DFT results

* trigonal LiSr$_7$Ir$_{16}$O$_{48}$ (P31m, No. 157): HSE06 hybrid DFT theoretical VBM–CBM gap 0.68 eV
* orthorhombic TaCo$_4$Ga$_3$(001) surface (Pmmn, No. 59): r2SCAN meta-GGA (remark: on (001), O next to Co and Ga, H to Co) final-state energy for H$_2$O dissociation onto adjacent sites (r2SCAN) -0.15 eV